Computed values

free-standing HfO$_2$ slab (parent phase: polar orthorhombic Pca21, orientation: (111), cation layers: 5), polar axis [001], 4 added O (peroxo) per side per 45 Å² cell
functional: r²SCAN+rVV10
remark: not checked against measurements; the relaxation didn't fully converge; without spin, though a triplet is lower in r2SCAN+rVV10
mean bond length of peroxide O bound to 2 cations (at the polarization's negative face): 2.16 Å
mean Bader charge of peroxide O bound to 2 cations (at the polarization's negative face): -0.70 e
mean bond length of peroxide O bound to 3 cations (at the polarization's negative face): 2.27 Å
mean Bader charge of peroxide O bound to 3 cations (at the polarization's negative face): -0.74 e